Ca2BiTaO6 in I4/m
functional: DFT-PBEsol
remark: doubtful: it includes the strain energy of another functional's geometry
formation energy per atom: -2.53 eV per atom

TiMoN2 in P-3m1
functional: DFT-PBE
formation energy per atom: -0.99 eV per atom